Calculated properties

We ran DFT (LDA) on HgZn3S3Te [P3m1] and found that its heat of formation is -0.54 eV per atom.
When Rb₂SCl₆ [No. 225] (-0.5% [111] uniaxial strain) is calculated with PET-OMat-S (machine-learned potential), the energy difference ΔE with respect to the unstrained lattice is 0.051 meV per atom and the uniaxial stress (tension positive) is -0.108 GPa.